{"compound": "Sc6IrAs2", "space_group": "P-62m, No. 189", "system": "(10-10) facet, 6.3 Å thin film", "method": "r²SCAN+D3(BJ)-ATM+SOC", "remark": "doubtful: it includes the strain energy of another functional's geometry", "surface energy [J/m²]": 1.15}
{"compound": "Pd7InGe2", "space_group": "I4/mmm, No. 139", "system": "(100) facet, 4.0 Å thin film", "method": "PET-OMAD-S (machine-learned potential)", "surface energy [J/m²]": 1.49}
{"compound": "KPbBi", "space_group": "P6_3mc, No. 186", "system": "(10-10) facet, 16.1 Å thin film", "method": "SevenNet-l3i5 (machine-learned potential)", "surface energy [J/m²]": 0.25}
{"compound": "HgZnTe2", "space_group": "Pna2_1, No. 33", "system": "(100) facet, 7.7 Å thin film", "method": "PET-MAD-S 1.6 (machine-learned potential)", "surface energy [J/m²]": 0.23}
{"compound": "Ti4WMn5", "space_group": "P4/mmm, No. 123", "system": "(110) facet, 8.3 Å thin film", "method": "r2SCAN", "remark": "doubtful: it includes the strain energy of another functional's geometry", "surface energy [J/m²]": 2.44}
{"compound": "Y2Cu2O5", "space_group": "C2/m, No. 12", "system": "(010) facet, 7.8 Å thin film", "method": "MS-B86bl", "remark": "doubtful: it includes the strain energy of another functional's geometry", "surface energy [J/m²]": 0.95}
{"compound": "CuMoO4-III", "space_group": "P-1", "system": "(001) surface, 11.6 Å film", "method": "r2SCAN", "remark": "not the ground state", "surface energy [J/m²]": 0.42}
{"compound": "MgCu2SiSSe3", "space_group": "Cm", "system": "(010) surface, 4.0 Å film", "method": "r2SCAN", "surface energy [J/m²]": 0.49}
{"compound": "CaAg2In", "space_group": "P6_3/mmc, No. 194", "system": "(10-10) facet, 12.3 Å thin film", "method": "PBEsol", "surface energy [J/m²]": 1.03}
{"compound": "LaZnSi", "space_group": "P-6m2, No. 187", "system": "(11-20) facet, 4.2 Å thin film", "method": "GAM", "remark": "doubtful: it includes the strain energy of another functional's geometry", "surface energy [J/m²]": 1.04}
{"compound": "Ni3AuSb8", "space_group": "R-3, No. 148", "system": "(0001) facet, 3.6 Å thin film", "method": "r2SCAN", "surface energy [J/m²]": 0.52}
{"compound": "SrPdSb", "space_group": "P6_3/mmc, No. 194", "system": "(11-20) facet, 4.5 Å thin film", "method": "PBEsol", "surface energy [J/m²]": 0.87}
{"compound": "MgSeO4", "space_group": "I-4, No. 82", "system": "(100) facet, 10.8 Å thin film", "method": "r2SCAN", "surface energy [J/m²]": 0.43}
{"compound": "Pd3Bi", "space_group": "Pmma, No. 51", "system": "(100) facet, 7.0 Å thin film", "method": "MACE-MPA-0 (machine-learned potential)", "surface energy [J/m²]": 0.91}
{"compound": "CaScSe2", "space_group": "P4/mmm", "system": "(110) surface, 5.6 Å film", "method": "PBEsol", "surface energy [J/m²]": 0.45}
{"compound": "Nb3W", "space_group": "R-3m, No. 166", "system": "(0001) facet, 3.7 Å thin film", "method": "r2SCAN", "surface energy [J/m²]": 2.80}
{"compound": "Li2TiN2", "space_group": "P-3m1, No. 164", "system": "(11-20) facet, 6.1 Å thin film", "method": "HSE06", "surface energy [J/m²]": 1.48}
{"compound": "RuIr", "space_group": "Pmma", "system": "(001) surface, 14.1 Å film", "method": "MACE-MPA-0 (machine-learned potential)", "surface energy [J/m²]": 2.63}
{"compound": "SbGaS2Te", "space_group": "Cc", "system": "(010) surface, 9.3 Å film", "method": "PBEsol", "surface energy [J/m²]": 0.09}
{"compound": "Rb2TaF2Br4", "space_group": "C2/m", "system": "(110) surface, 5.9 Å film", "method": "PET-MAD-S 1.6 (machine-learned potential)", "surface energy [J/m²]": 0.08}
{"compound": "CaLaCo4As4", "space_group": "P4/mmm, No. 123", "system": "(101) facet, 3.7 Å thin film", "method": "PBEsol", "surface energy [J/m²]": 1.21}
{"compound": "BaZn2Bi2", "space_group": "I4/mmm", "system": "(100) surface, 10.0 Å film", "method": "BLYP", "surface energy [J/m²]": 0.26}
{"compound": "Zr4PtGa", "space_group": "I422, No. 97", "system": "(100) facet, 10.0 Å thin film", "method": "PET-OMat-S (machine-learned potential)", "surface energy [J/m²]": 1.69}
{"compound": "Pt2Ni", "space_group": "I41/amd", "system": "(001) surface, 5.7 Å film", "method": "vdW-DF-C09", "remark": "doubtful: it includes the strain energy of another functional's geometry", "surface energy [J/m²]": 2.88}